Calculated properties

OsAl (space group Pm3̄m, #221), Cd(Os) / optB86b-vdW on r2SCAN geometries (remark: not checked against measurements) / solution energy of Cd relative to bulk Cd and bulk Os: 1.05 eV
amorphous Ga-Zn mixed oxide with a molar Ga-to-Zn ratio of 1:1, Zn atom (neighbours O at 1.94, 1.97 and 2.03 Å; H at 1.72 Å; nearest metal Ga at 2.76 Å; 1.72 Å from the defect) at an O vacancy holding one H (charge +1; as H on metal; the missing O was bonded to 1 Ga and 3 Zn; nearest metals Zn at 1.9 Å, Zn at 1.9 Å, Ga at 2.0 Å, Zn at 2.4 Å and Zn at 3.7 Å) / HSE06 ΔSCF on r2SCAN geometries (remark: not checked against measurements; a learned potential made the glass; without the cell's charged background, about 0.2 eV higher per unit of positive charge) / Zn 2p binding energy relative to the average for zinc in the defect-free film: 0.68 eV
hydroxylated monoclinic ZrO₂(1̄11) surface (4.5 bridging OH/nm²), C atom (bonded to H and 2 C; one of 5 alike) of intact adsorbed PhSH, coverage 0.75 per nm² / HSE06 ΔSCF on r2SCAN+rVV10 geometries (remark: not checked against measurements; at best metastable, as a reacted form is lower) / core-level C 1s binding-energy shift (relative to C bonded to H and 2 C in gaseous PhSH, a mean over 5 such atoms): -0.58 eV
α-cristobalite SiO2(101) with 4.9 single silanols per nm², band of the O-H stretch of weakly hydrogen-bonded OH bonded to Si (mixed with the O-H stretch of OH bonded to Si; one mode per cell) at the reacting site after the step B-O-H* + HfCl4 → B-O-HfCl3* + HCl (earlier: BCl3 binds at O-H and loses Cl as HCl, then H2O replaces the grafted group's Cl with OH, releasing HCl (twice)), 1.6 nm² cell / r2SCAN+rVV10 (remark: the product may have lower forms) / ⟨d⟩ of the stretching bonds: 0.964 Å / interatomic force constant along the bond axis, from the Cartesian Hessian: 48.9 eV/Å² / portion of the band attributable to the stated motion: 48 % / H-bond length d(H···O): 2.48 Å
GaMe3 adsorbed on AlN(10-10), with one NH2 on each top Al and one H on each top N, coverage 1.08 per nm², intact / r2SCAN+rVV10 (remark: not checked against measurements) / adsorption energy (negative if bound): -1.08 eV
the reaction Rh(acac)(CO)2* + O* → Rh(CO)2* + CH3C(O)2CHC(CH3)O* on Rh(100), acac: acetylacetonate / harmonic transition-state theory on optB88-vdW//rev-vdW-DF2 (remark: the same calculation in rev-vdW-DF2 missed its lab check on barriers; only an estimate, as no saddle converged) / log10 of the forward rate constant in s⁻¹ at 200 °C, per site at unit coverages: -15.1 / log10 of the forward rate constant in s⁻¹ at 300 °C, per site at unit coverages: -10.1 / log10 of the forward rate constant in s⁻¹ at 400 °C, per site at unit coverages: -6.7 / log10 of the reverse rate constant in s⁻¹ at 300 °C, per site at unit coverages: -3.5
a regular Si-O bond near the interface of HfO2 on Si(001), 0.4 Å into the Si from interface 1, the upper (001) face of Si against HfO2, total charge 0, reaction: among the atoms of Si-O + HF, a step that breaks Si-O, Hf-O, O-Hf, O-H, Hf-F, Hf-O, O-Hf, Hf-O and Hf-F and forms Si-F, O-H, O-Hf, O-Hf, Hf-O, Hf-O and O-Hf / r2SCAN + harmonic transition-state theory (remark: one path at one site in one model; a more direct path may be much lower; may include a change elsewhere in the stack; only H's modes are counted, with one too many at the saddle; no tunnelling; not checked against measurements) / k_H/k_D for the forward reaction at 125 °C: 2.0 / k_H/k_D for the forward reaction at 400 °C: 1.5 / factor by which the reverse reaction is faster with hydrogen than with deuterium at 125 °C: 2.0 / factor by which the reverse reaction is faster with hydrogen than with deuterium at 400 °C: 1.5
amorphous Ga-Zn mixed oxide with a molar Ga-to-Zn ratio of 5:1, O atom (bonded to 2 Ga and 1 Zn; 2.31 Å from the defect) at an O vacancy holding two H (charge 0; as two H on metals; the missing O was bonded to 3 Ga; nearest metals Ga at 1.7 Å, Ga at 1.9 Å, Ga at 2.0 Å, Ga at 3.2 Å and Zn at 3.2 Å) / HSE06 on r2SCAN geometries (remark: such values missed their lab check; a learned potential made the glass; includes a lasting rearrangement of the glass) / C_Q(¹⁷O): 6.47 MHz